DFT results

[PET-MAD-S 1.6 (machine-learned potential)] monoclinic sodium hydroxide, under biaxial strain of -2% in the (001) plane: elastic strain energy = 3.027 meV per atom, average in-plane stress (tensile positive) = -2.505 GPa
[PBE] tungsten molybdenum silicide W₂MoSi₆ (C222), +1% biaxial (001) strain at constant perpendicular cell length: elastic strain energy = 3.952 meV per atom, average in-plane stress (tensile positive) = 4.636 GPa
[rVV10] WMoSTe3 (P3m1), -2% uniaxial strain along [1-100]: elastic strain energy = 4.093 meV per atom, uniaxial tensile stress (negative in compression) = -2.732 GPa
[PBE] Cd3F2Br2Cl2 (Fmmm), +1% uniaxial strain along [001], other dimensions held: elastic strain energy = 0.210 meV per atom, uniaxial tensile stress (negative in compression) = 0.387 GPa
[GFN1-xTB (tight binding)] GeSi₃ (P4̄m2), under biaxial strain of +2.4% in the (100) plane: elastic strain energy = 12.52 meV per atom, average in-plane stress (tensile positive) = 3.568 GPa
[PET-OMat-S (machine-learned potential)] Cd2SO (P4/mmm), +0.5% biaxial strain in the (110) plane: elastic strain energy = 0.362 meV per atom, average in-plane stress (tensile positive) = 0.671 GPa
[SevenNet-l3i5 (machine-learned potential)] intermetallic Ba₁₀InAl₁₀Bi (Pmm2), under biaxial strain of +1.6% in the (001) plane: elastic strain energy = 2.166 meV per atom, average in-plane stress (tensile positive) = 0.658 GPa
[PET-OMat-S (machine-learned potential)] indium gallium sulfide In₂GaS₃ (Immm), under biaxial strain of +1.5% in the (001) plane: elastic strain energy = 2.538 meV per atom, average in-plane stress (tensile positive) = 1.203 GPa
[MACE-MPA-0 (machine-learned potential)] intermetallic Al₂MnNi (P4/mmm), under biaxial strain of -3% in the (100) plane: elastic strain energy = 14.56 meV per atom, average in-plane stress (tensile positive) = -6.058 GPa
[PBE] ScBSe₃ (I4̄m2), under biaxial strain of +1.5% in the (001) plane: elastic strain energy = 5.225 meV per atom, average in-plane stress (tensile positive) = 2.938 GPa
[PW91] Li2SbNbO6 (R-3), +2% uniaxial strain along [11-20], other dimensions held (remark: doubtful: it includes the strain energy of another functional's geometry): elastic strain energy = -1.910 meV per atom
[WC] wurtzite GaN (P63mc), +2.4% biaxial strain in the (11-20) plane, other dimensions held (remark: doubtful: it includes the strain energy of another functional's geometry): elastic strain energy = 36.93 meV per atom
[PET-OMat-S (machine-learned potential)] GeSi₁₁C₂ (R3m), under biaxial strain of +1.2% in the (0001) plane: elastic strain energy = 2.997 meV per atom, average in-plane stress (tensile positive) = 2.226 GPa
[PBE+D3(BJ)] Sb2S3 (R-3m), +0.5% biaxial strain in the (0001) plane: elastic strain energy = 0.392 meV per atom, average in-plane stress (tensile positive) = 0.538 GPa
[r2SCAN] copper(I) tetrachloroaluminate (P2/m), +2.4% strain along the [100] axis, no transverse cell relaxation (remark: doubtful: it includes the strain energy of another functional's geometry): elastic strain energy = -2.005 meV per atom
[SevenNet-l3i5+D3(BJ) (machine-learned potential)] 2H-lead(II) iodide, under biaxial strain of -1.2% in the (0001) plane: elastic strain energy = 0.931 meV per atom, average in-plane stress (tensile positive) = -0.301 GPa